First-principles data

| formula | space group | case | functional | result |
|---|---|---|---|---|
| rhodium aluminum antimonide Rh16Al15Sb | Fm-3m | - | rev-vdW-DF2 | DOS within ~0.4 eV of EF 0.491 states/eV per atom |
| (001) Mg2SiO4 surface | Fddd | 13.5-Å-thick slab | PBEsol | ionization potential 6.86 eV |